First-principles data

According to WC, NpBr3 in #176 has a net magnetic moment μ of 1.0 μB/atom.
At the PBEsol level, Au2HgSiSSe3 in #8 (remark: doubtful) shows an electron effective mass m* of 0.36 mₑ.
At the MACE-MPA-0 (machine-learned potential) level, InTe2 in #164 (-1% (10-10) biaxial strain) (remark: doubtful: this method may have relaxed the cell to another structure than the given one) shows an E_strained − E_unstrained of -8.054 meV per atom and a ⟨σ∥⟩ (tension positive) of -0.345 GPa.
According to HSE06, PdAuAl2 in #12 has a near-Fermi-level density of states (DOS, window half-width ≈ 0.4 eV) of 0.279 states/eV per atom.
According to PBEsol, CdBe4S2Se3 in I-4m2 has a K0 of 79 GPa.
According to HSE06, Sr2ZrSnO6 in #225 (remark: doubtful) has a hole effective mass mh* harmonically averaged over directions of 1.182 mₑ.
According to MGGAC, ordered Cs2AgP0.5As0.5 in #38 has a calculated Eg (direct) of 1.462 eV.
At the rVV10 level, C10H8Br2F2N2Pd in #2 (0.5 GPa) shows a maximum first-shell bond length around fluorine of 2.240 Å and a relative change in volume ΔV/V0 of -3.485 %.
According to SOGGA, CoNiAg2 in #187 has a near-Fermi-level density of states (DOS, window half-width ≈ 0.2 eV) of 1.083 states/eV per atom, a spin polarization ratio near the Fermi energy of -61.16 % and a largest local magnetic moment (spin contribution) of 1.792 Bohr magnetons.
At the r2SCAN level, NiRuAl3 in #63 shows a near-Fermi-level density of states (DOS, window half-width ≈ 0.4 eV) of 0.481 states/eV per atom and a total-energy difference E − E(ordered Cmmm) of 20.82 meV per atom.
According to PET-OMat-S (machine-learned potential), Ti3Re4Si in #47 (remark: without LO-TO splitting) has a highest Γ-point phonon frequency of 326 cm⁻¹.
According to HSE06, MnZr3O8 in #166 has an optical absorption threshold at 10 per micron of 3.764 eV, a R at 589 nm of 19.31 %, a n at 589 nm of 2.568, a k (589 nm) of 0.000, a n at 193 nm of 2.737 and a k (193 nm) of 1.291.
At the PBEsol level, Pd8CuAuIn6 in #139 shows a mean atomic volume of 16 A^3/atom.
At the r2SCAN+D3(BJ) level, HfSnPtSe6 in P3m1 shows an electron effective mass m* of 0.43 mₑ.
At the r2SCAN level, ordered In0.2Al0.8P0.8As0.2 in #44 shows a vt (polycrystal) of 3.794 km s⁻¹ and an elastic Debye temperature θD of 449.2 K.
At the PET-MAD-S 1.6 (machine-learned potential) level, ScPt2Hg in #123 shows a K0 of 150 GPa.
According to SevenNet-l3i5 (machine-learned potential), Co2Ni2IrAl5 in P2/m has a K0 of 184 GPa.
According to r2SCAN, Fe3Co3Pt2Ni2 in #6 has a calculated band gap of 0.0 eV.
At the WC level, CaOsCoC2 in #119 shows a near-Fermi-level density of states (DOS, window half-width ≈ 0.2 eV) of 0.444 states/eV per atom.
At the HSEsol level, AuCuZn2 in #59 ((001)-plane biaxial strain: -2.4%, cell clamped out of plane) shows a near-Fermi-level density of states (DOS, window half-width ≈ 0.2 eV) of 0.200 states/eV per atom.
At the PBEsol level, Sc4N2Te3 in #62 (+3% strain applied along the [100] axis) shows a calculated Eg (direct) of 0.867 eV.
According to HSE06, Sr2Cu2MgO2Se2 in #139 (8 GPa) has a calculated Eg (direct) of 2.922 eV and a hole effective mass mh* harmonically averaged over directions of 0.569 mₑ.
At the GFN1-xTB (tight binding) level, Ag5FI4 in #139 shows a stiffness matrix element C11 of 61.63 GPa, a stiffness matrix element C12 of 45.29 GPa, a stiffness matrix element C13 of 32.22 GPa, a stiffness matrix element C33 of 81.79 GPa and a stiffness matrix element C44 of -2.55 GPa.
At the r2SCAN+rVV10+SOC level, ordered Hg0.375Zn0.625S0.75Te0.25 in #156 shows a formation energy per atom of -0.6 eV per atom.